Ni₃AuInBi [P3m1], Hg substitutional on In, 1 in 6 by PBEsol → substitutional energy 0.5 eV